formula  system  functional  remark  result
Zr diffusion along the Σ13 (320)[001] symmetric tilt grain boundary in fcc Cu  -  RPBE  the same calculation in r2SCAN missed its lab check  migration barrier of the pair of substitutional Zr and a vacancy on Cu sites (along [001]) 1.30 eV; migration barrier of the pair of substitutional Zr and a vacancy on Cu sites (along [2-30]) 1.85 eV; migration barrier of the Zr interstitial or interstitialcy (along [001]) 1.63 eV
Zr diffusion along the coincidence interface of Cu(001) with TiN(001)  13:9 coincidence cell, rotation angle 33.7°, TiN strained by 1.5% and 1.5%  RPBE  the same calculation in r2SCAN missed its lab check; an idealized interface  migration barrier of the pair of substitutional Zr and a vacancy on Cu sites (along [110]) 1.60 eV; migration barrier of the pair of substitutional Zr and a vacancy on Cu sites (along [-110]) 1.60 eV
Zr diffusion along the coincidence interface of Cu(111) with Al-terminated α-Al2O3(0001)  matched at 13:4 surface cells, rotated by 13.9°, Al2O3 strained by -4.2% and -4.2%  RPBE  the same calculation in r2SCAN missed its lab check; an idealized interface; the cell's two interfaces act on each other across the thin layer  migration barrier of the pair of substitutional Zr and a vacancy on Cu sites (along [-101]) 2.27 eV; migration barrier of the pair of substitutional Zr and a vacancy on Cu sites (along [1-21]) 2.27 eV